DFT results

Formula	System	Theory	Remark	log₁₀[k(200 °C)/s⁻¹]	log₁₀[k(300 °C)/s⁻¹]	log₁₀[k(400 °C)/s⁻¹]
N migration toward the surface in the Mo/Si-terminated tetragonal MoSi2(110) slab	5 N adatoms per cell (9.3 per nm²), the least tightly bound one going from its lowest-energy absorbed state 2.15–4.3 Å deep to the lowest-energy one up to 2.15 Å deep, the rest staying on the surface	rev-vdW-DF2 + harmonic transition-state theory	not checked against measurements; the layer reconstructs the surface, and other reconstructions may be lower	3.5	5.2	6.4